* double perovskite IrZnLa2O6 (010), 8.6 Å film: DFT-PBEsol maximum atom-resolved spin moment 0.461 μB
* CuBa2Si2O7 (P-421m): r²SCAN+D3(BJ) maximum atom-resolved spin moment 0.700 μB
* V2CuF12 (P-1), sheet, 1 layer: r²SCAN+D3(BJ)-ATM maximum atom-resolved spin moment 0.797 μB
* LaCrCl6 (Fm-3m): PBEsol+U maximum atom-resolved spin moment 2.974 μB
* SnVHfS6 (Cm), sheet, 1 layer: N12 maximum atom-resolved spin moment 0.963 μB
* Mg2Cr2O7 (C2/m), (110) surface, 4.9 Å film: DFT (LDA) maximum atom-resolved spin moment 0.947 μB
* VUC2 (100) (Pnma), 8.3 Å film: DFT-PBEsol (remark: doubtful: differences from other cells or methods may come from unequal k-meshes, smearings or other settings) maximum atom-resolved spin moment 1.285 μB
* CrV2Ti2C5 (R3m), neutral C vacancy (next to 3 Cr and 3 V), 40-atom cell: DFT-r2SCAN maximum atom-resolved spin moment 2.161 μB